Compound	Case	Method	Energy of mixing from InI and TlI as such sheets [meV/atom]
Tl₅InI₆	isolated sheet	PET-OMAD-S (machine-learned potential)	-0.856